DFT results

[r2SCAN+rVV10] H-covered Si(001)-2×1 with unrebonded SB steps, reaction SnH4(g) + H* → SnH3* + H2(g) (exchange with a surface group; the molecule's Sn atom gives one of its own H atoms to the leaving group, and takes the surface's) at a surface Si atom at a step's edge, 4.73 nm² cell (remark: not checked against measurements): forward reaction barrier from the adsorbed state = 2.00 eV, TS energy vs. separated reactants = 1.78 eV, ΔE‡_rev (adsorbed products) = 2.15 eV, overall kinetic barrier for reaction and desorption (largest cumulative climb between any state and a later one) = 2.00 eV
[ωB97M-V//r2SCAN+rVV10] (100) LiF, ligand transfer F* + BCl3 → Cl* + BFCl2, which hands Cl to a top Li atom (originally bonded to 5 F), in-plane supercell area: 1.18 nm2 (remark: r2SCAN+rVV10 missed its lab check on barriers; a lower path may exist; the saddle may be that of another motion): intrinsic barrier from the adsorbed state = 0.54 eV, E_TS relative to the separated reactants = -0.28 eV, reverse barrier (from the adsorbed state) = 0.45 eV
[rev-vdW-DF2//r2SCAN+rVV10] otherwise H-covered 3C-SiC(001)-2×1, reaction SiCl2(g) + CH3* → CH2(SiHCl2)* (insertion in a surface bond) at a surface Si atom, a neighbouring Si bears H, 1.52 nm² cell (remark: not checked against measurements): forward reaction barrier from the adsorbed state = 1.88 eV, TS energy vs. separated reactants = 1.50 eV, energy barrier of the reverse step = 3.08 eV, overall barrier height, largest energy difference between any state and a later, higher one = 1.88 eV
[r2SCAN+rVV10] hydroxylated monoclinic HfO₂(1̄11) with 2.3 terminal and 2.3 bridging OH/nm², reaction O-H* + CoCp2 → O-Co(C5H5)* + CpH (first ligand exchange), 1.31 nm² simulation cell (remark: this method missed its lab check on barriers; a higher saddle may lie on the way; a spin crossing wasn't calculated; the barrier may be largely the molecule's release from another site): forward reaction barrier from the adsorbed state = 1.24 eV, TS energy vs. separated reactants = 0.22 eV, ΔE‡_rev (adsorbed products) = 0.36 eV, overall kinetic barrier for reaction and desorption (largest cumulative climb between any state and a later one) = 1.24 eV